r2SCAN run on NiAl(110)/N/NiAl(110) sandwich (CsCl-type NiAl, 12.1 N atoms per nm²), written bottom/top, parallel close-packed rows (remark: an idealized interface; a lower structure may exist) finished: net Bader charge of the N normalized to interface area = -29.5 e/nm²